Computed values

At the MS-PBEl level, AgCuIn (#139) shows an E_form of 0.06 eV/atom.

At the BLYP+D3 level, Ba2SrSn2O7 (I4/mmm) (remark: doubtful: it includes the strain energy of another functional's geometry) shows an E_form of -2.52 eV/atom.

According to rev-vdW-DF2, Bi4As2Se3 (P-3m1) has an E_form of -0.20 eV/atom.

At the SevenNet-l3i5 (machine-learned potential) level, YCuS2 (C2/m) shows an E_form of -1.39 eV/atom.

At the MACE-MPA-0+D3(BJ) (machine-learned potential) level, Pb₂HfTiO₆ (#225) shows an E_form of -2.63 eV/atom.

At the r2SCAN+rVV10 level, CdSnSeTe (#186) shows an E_form of -0.34 eV/atom.

At the SOGGA level, W₅Sn (#65) shows an E_form of 0.28 eV/atom.

According to DFT-PBEsol, BaCaCu₈As₄ (#12) has an E_form of -0.34 eV/atom.

At the AM05 level, Mo₃Pt₅ (#25) (remark: doubtful: it includes the strain energy of another functional's geometry) shows an E_form of -0.24 eV/atom.

At the r2SCAN+D3(BJ) level, C₁₈H₄F₄N₄O₄ (#2) shows an E_form of -0.33 eV/atom.

According to OFR2, BaYSi4 (P6/mmm) (remark: doubtful: it includes the strain energy of another functional's geometry) has an E_form of -0.48 eV/atom.

At the r2SCAN+D3(BJ)-ATM level, Bi₄Te₂S (#166) shows an E_form of -0.25 eV/atom.

According to TM, Be₃Zn₂CdSe₃Te₃ (#8) (remark: doubtful: it includes the strain energy of another functional's geometry) has an E_form of -0.36 eV/atom.

According to DFT (LDA), Tl₂LiAlH₆ (#225) has an E_form of -0.04 eV/atom.

According to TPSS, CsLiZrF6 (P-31c) (remark: doubtful: it includes the strain energy of another functional's geometry) has an E_form of -3.42 eV/atom.

According to DFT-PBEsol, AlGa4NSb4 (R3m) has an E_form of 0.04 eV/atom.